Calculated properties

Crystal  System  Method  Remark  Energy change on moving the solute from its most stable bulk Cu site to the most stable segregation site (negative if bound) [eV]
Mn-decorated Σ3(112)/[1-10] STGB in fcc-Cu  GB solute coverage = 1.6 atoms nm⁻²  r2SCAN meta-GGA  this method missed its lab check  -0.15